PET-MAD-S 1.6 (machine-learned potential) gives a neutral Ga antisite on the Rh site (Ga_Rh) in orthorhombic GaRhY in Pnma, No. 62 (vs. pure elements, 24 atoms/cell) a defect formation enthalpy ΔHf of 0.7 eV.
N12 gives a neutral Se-site vacancy (V_Se) (site 1 of 3) in monoclinic SnPb5Se3Te3 in Cm, No. 8 (vs. pure elements, 36 atoms/cell) (remark: doubtful: it includes the strain energy of another functional's geometry) a defect formation enthalpy ΔHf of 2.1 eV.